Simulation summary

Compound & Space group & Method & Result \\
\hline
YPdCdGe2 & I-4m2 & DFT-r2SCAN & formation energy -0.58 eV per atom \\
PbAg$_{2}$SiS$_{4}$ & I$\bar{4}$2m & r2SCAN+rVV10 & net magnetization 0.00 Bohr magnetons per atom \\